Simulation summary

When Ir2AsPO8 in Imm2 is calculated with WC (remark: doubtful: it includes the strain energy of another functional's geometry), the energy of formation is -1.05 eV per atom.
We ran r²SCAN on ScTaTiFe3 in I4/mmm and found that its volume is 13.8 Å³ per atom.